* orthorhombic Ga4As3Bi (Amm2, no. 38), Imm2 ordering: SevenNet-0 (machine-learned potential) energy per atom referenced to the Amm2 atomic arrangement -0.001 meV/atom